Computed values

| crystal | method | energy of the triplet relative to the broken-symmetry singlet [kJ/mol] |
|---|---|---|
| gaseous NiCp(NO) | ωB97M(2)//PBE0-D3(BJ) | 145.4 |